{"formula": "Au2Nb3", "sg": "I4/mmm", "case": "point defect Sb_{Au}, substituted fraction x = 1/10", "xc": "PET-MAD-S 1.6 (machine-learned potential)", "substitutional energy [eV]": 0.4}